DFT results

When the 7-cation-layer free-standing (100) slab of NaCl-type MgO (Fm-3m) (p(3×3), clean surfaces, 1 Be on Mg sites per 79 Å², dopants one cation layer below the surface) is calculated with r2SCAN+rVV10 (remark: not checked against measurements), the site-averaged beryllium effective coordination number is 3.0, the mean distance from Be to its bonded neighbours is 1.673 Å, the average Bader effective charge of Be is 1.74 e and the bond-vector change averaged over bonds far from the dopants is 0.00 Å.